Calculated properties

1. clean (100) surface of silicon with p(2×2) ordering of buckled dimers, surface Si atom (bonded to 3 Si, and to I of the adsorbate; 0.4 Å below the adsorbate-free surface's top heavy atom; one of 3 alike) beside intact adsorbed TiI4, surface concentration Γ = 0.85 nm⁻²: PBEsol ΔSCF on r2SCAN+rVV10 geometries (remark: its lab check passed, but had no case like this; at best metastable, as a reacted form is lower; less sure, as electrons probably drifted into a level that the hole pulls down) Si 2p3/2 binding energy (referenced to the vacuum level of the adsorbate-free surface, calibrated to one measured line) 104.88 eV, ΔEB(Si 2p3/2) relative to the substrate line 0.54 eV
2. bare β-Si3N4(10-10), surface Si atom (bonded to 3 N, and to N of the adsorbate; 0.4 Å above the adsorbate-free surface's top heavy atom) beside reacted aniline (split into C6H6N (on Si) and H (on N)), coverage 0.76 per nm²: HSE06 ΔSCF on r2SCAN+rVV10 geometries (remark: its lab check passed, but had no case like this; other products may be lower) Si 2p3/2 binding energy (referenced to the vacuum level of the adsorbate-free surface, calibrated to one measured line) 107.75 eV, ΔEB(Si 2p3/2) relative to the substrate line 0.32 eV
3. α-cristobalite SiO2(101) with 4.9 OCH3 per nm², Si atom (in C3H9Si; bonded to 3 C, and to O of the surface) of reacted SiMe3(NMe2) (split into C3H9Si (on O) and C3H9N (with CH3 from the slab, with no bond to the surface)), coverage 0.61 per nm²: PBEsol ΔSCF on r2SCAN+rVV10 geometries (remark: its lab check passed, but had no case like this; other products may be lower) Si 2p3/2 binding energy (referenced to the vacuum level of the adsorbate-free surface, calibrated to one measured line) 105.49 eV, ΔEB(Si 2p3/2) relative to the substrate line -1.90 eV
4. hydroxylated m-HfO2(-111) slab with 2.3 singly coordinated and 2.3 bridge-bonded OH groups per nm² of surface, Si atom (bonded to C and 3 Cl, and to O of the surface) of intact adsorbed SiMeCl3, surface concentration Γ = 0.76 nm⁻²: PBEsol ΔSCF on r2SCAN+rVV10 geometries (remark: its lab check passed, but had no case like this; at best metastable, as a reacted form is lower) Si 2p3/2 binding energy (referenced to the vacuum level of the adsorbate-free surface, calibrated to one measured line) 107.94 eV